First-principles data

## TiCu8 [I4/mmm], Ag substituting for Cu (next to 10 Cu and 2 Ti), 1 in 24
DFT-r2SCAN results
density of states N(E) averaged over approximately E_F ± 0.4 eV: 0.618 states/eV per atom

## MnFeSi2 [P4/mmm], Zn substituting for Fe, 1 in 8
HSE12s results
density of states N(E) averaged over approximately E_F ± 0.4 eV: 0.180 states/eV per atom

## Ga₇AlN₆P₂ [P3m1]
r2SCAN+SOC results
density of states N(E) averaged over approximately E_F ± 0.4 eV: 0.043 states/eV per atom

## Ca₂Rh₄InSb₃ [C222]
TM results
density of states N(E) averaged over approximately E_F ± 0.4 eV: 0.563 states/eV per atom

## CoNi₅ [Cmmm]
DFT-r2SCAN results
density of states N(E) averaged over approximately E_F ± 0.4 eV: 1.059 states/eV per atom
spin polarization near the Fermi level: -75.20 %
largest atomic spin magnetic moment: 1.986 μ_B

## CaAuAl₂ [Cmcm]
HSE12 results
density of states N(E) averaged over approximately E_F ± 0.4 eV: 0.250 states/eV per atom

## Ba₃Mg₂Al₇ [R-3m], Hg replacing Al (6-fold site), 1 in 28
DFT-PBEsol results
density of states N(E) averaged over approximately E_F ± 0.4 eV: 0.470 states/eV per atom

## Y₇Sc₇TeSe₁₃ [R3]
HSEsol results
density of states N(E) averaged over approximately E_F ± 0.4 eV: 0.437 states/eV per atom

## delta-Pd2Al3 [P-3m1], Co substituting for Pd, 1 in 18
r2SCAN+rVV10 results
remark: doubtful: the average over energy may be far from the value at the Fermi level itself, and can even change the other way
density of states N(E) averaged over approximately E_F ± 0.4 eV: 0.230 states/eV per atom

## Co₃Ni₄Cu [P4mm]
WC results
density of states N(E) averaged over approximately E_F ± 0.4 eV: 1.203 states/eV per atom
spin polarization near the Fermi level: -59.61 %
largest atomic spin magnetic moment: 1.719 μ_B

## Ti₃Mn₃Cr₂ [R-3m]
DFT-r2SCAN results
density of states N(E) averaged over approximately E_F ± 0.4 eV: 0.993 states/eV per atom

## Ti₂Ag [I4/mmm]
WC results
density of states N(E) averaged over approximately E_F ± 0.4 eV: 0.832 states/eV per atom

## La₆Al₇ [R-3m]
DFT (LDA) results
density of states N(E) averaged over approximately E_F ± 0.4 eV: 0.679 states/eV per atom

## Cu₂GeS₃ [Imm2], Sn replacing S (next to 2 Cu and 2 Ge), 1 in 15
r2SCAN+SOC results
remark: doubtful: the average over energy may be far from the value at the Fermi level itself, and can even change the other way
density of states N(E) averaged over approximately E_F ± 0.4 eV: 0.164 states/eV per atom

## CaVB₄ [P6/mmm]
DFT-PBEsol results
density of states N(E) averaged over approximately E_F ± 0.4 eV: 0.337 states/eV per atom

## SrAuCuSi2 [I-4m2]
DFT-HSE06 results
density of states N(E) averaged over approximately E_F ± 0.4 eV: 0.259 states/eV per atom

## La₅Ru₂Sn [Fmmm]
DFT (LDA) results
density of states N(E) averaged over approximately E_F ± 0.4 eV: 0.896 states/eV per atom

## Ca₂Pd₄SnGe₃ [C222], Zn replacing Ge (4-fold site), 1 in 9
r2SCAN+SOC results
density of states N(E) averaged over approximately E_F ± 0.4 eV: 0.454 states/eV per atom

## NiPdGe₂ [Pmn2₁]
DFT-r2SCAN results
density of states N(E) averaged over approximately E_F ± 0.4 eV: 0.299 states/eV per atom
alloy formation enthalpy from the Pnma parent compounds NiGe and PdGe: 45.46 meV per atom

## cubic Nb₃Sn, Sb replacing Nb, 1 in 24
r2SCAN+SOC results
density of states N(E) averaged over approximately E_F ± 0.4 eV: 0.855 states/eV per atom

## Ge₁₅C [P1], neutral Ge vacancy (site 11 of 15), 32-atom cell
DFT-PBEsol results
density of states N(E) averaged over approximately E_F ± 0.4 eV: 0.205 states/eV per atom

## Pd₃Te₂ [R32]
DFT-PBEsol results
density of states N(E) averaged over approximately E_F ± 0.4 eV: 0.364 states/eV per atom

## Si₄CGe₃ [Cm]
HISS results
density of states N(E) averaged over approximately E_F ± 0.4 eV: 0.021 states/eV per atom

## Mg3Zn8Al [R3m]
DFT-HSE06 results
remark: doubtful
density of states N(E) averaged over approximately E_F ± 0.4 eV: 0.222 states/eV per atom